DFT results

crystal	space group	case	functional	remark	result
cubic ZrOS	-	N(O) center	r2SCAN with HSE06 band edges	-	no-phonon line energy for electron trapping by the defect in charge state 0 2.74 eV; Franck-Condon shift dFC for capture of an electron by a center of charge 0 0.58 eV; mean phonon energy ħω for electron capture at q = 0 39 meV; lower-bound estimate of the Huang–Rhys parameter S for electron trapping in charge state 0 14.9; classical energy barrier to non-radiative electron capture by the defect in charge state 0 2.03 eV; emission maximum assuming radiative electron capture by a center of charge 0 2.16 eV
SnO₂	P4₂/mnm, No. 136	bromine hopping between interstitial positions, rutile, q=+1	DFT-HSE06	-	migration energy along [0 0 1] 0.57 eV
LaNiPN	P4/nmm	(101) surface, ending in La over Ni	DFT-r2SCAN	-	surface energy σ 1.52 J m⁻²
IrP₃O₉	P1̄, No. 2	V(Ir) center, site 1a at 0 0 0	r2SCAN with HSE06 band edges	further charges may be stable	no-phonon line energy for electron trapping by the defect in charge state -2 1.59 eV; Franck-Condon shift dFC for capture of an electron by a center of charge -2 0.70 eV; mean phonon energy ħω for electron capture at q = -2 115 meV; lower-bound estimate of the Huang–Rhys parameter S for electron trapping in charge state -2 6.1; classical energy barrier to non-radiative electron capture by the defect in charge state -2 0.29 eV; emission maximum assuming radiative electron capture by a center of charge -2 0.89 eV
(110)-oriented GaYF₆ surface	Fm3̄m, No. 225	terminated by 2 F over YGaF₂	DFT-r2SCAN	-	out-of-plane displacement of outer fluorine atoms (positive away from the slab centre) -0.09 Å
(La₀.₇₅Gd₀.₂₅)₂O₃	Ia3̄, No. 206	random alloy	DFT-HSE06	-	calculated band gap 4.94 eV
Ag2Ga2TeSe3	C2	Se vacancy, site 4c at 0.25 0.23 0.29	r2SCAN+rVV10 with HSE06 band edges	-	emission linewidth at 300 K for hole capture by the -1 charge state 0.22 eV
C20H12FeN8Pd	P-1	(-111) surface, ending in H over H (out of CH), half a plane of N, half a plane of C, C, half a plane of N, C (out of CH), CH2 and C	r2SCAN+rVV10	-	out-of-plane displacement of outer hydrogen atoms (positive away from the slab centre) -0.08 Å
(0001)-oriented V₂Al₄O₉ surface	P3̄c1, No. 165	terminated by V over 3 O and, on the other side, terminated by Al over 3 O and Al	r2SCAN+U	-	mean surface excess energy per unit area 1.60 J m⁻²; average isotropic surface stress (positive = tensile) -2.2 N/m
Tb2Pd2Pb	P4/mbm	neutral Tb vacancy, Tb-rich	DFT-r2SCAN	-	ΔEf without atomic relaxation 3.39 eV; change in total magnetic moment excluding 4f moments 0.0 μB
In3SeS3	I-43m	(211) surface, ending in half a plane of S over In2S2 and, on the other side, ending in half a plane of S over In3SeS3	DFT-r2SCAN	-	mean surface excess energy per unit area 0.27 J m⁻²; average isotropic surface stress (positive = tensile) 0.4 N/m
CaF2	Fm-3m	Ca vacancy	r2SCAN with HSE06 band edges	-	PL FWHM (300 K, electron capture, initial charge -1) 1.04 eV
(101)-oriented Bi₂ZnBa surface	I4/mmm, No. 139	terminated by Bi over Bi and Zn	r2SCAN+rVV10	-	vacuum work function 4.10 eV
anti-Th3P4-type Bi₃La₄	-	neutral V(La) center, La-rich	r2SCAN+rVV10	-	ΔEf without atomic relaxation 2.03 eV; change in net magnetisation -1.7 μB
Al₃YN₄	Cm, No. 8	V(N) center, site 2a at 0.57 0 0.27	DFT-HSE06	further charges may be stable	no-phonon line energy for electron trapping by the defect in charge state +2 2.31 eV; Franck-Condon shift dFC for capture of an electron by a center of charge +2 0.80 eV; mean phonon energy ħω for electron capture at q = +2 50 meV; lower-bound estimate of the Huang–Rhys parameter S for electron trapping in charge state +2 16.0; classical energy barrier to non-radiative electron capture by the defect in charge state +2 0.72 eV; emission maximum assuming radiative electron capture by a center of charge +2 1.51 eV
(001)-oriented RhY₃ surface	Pnma, No. 62	terminated by Rh over Y	DFT-r2SCAN	-	out-of-plane displacement of outer rhodium atoms (positive away from the slab centre) -0.48 Å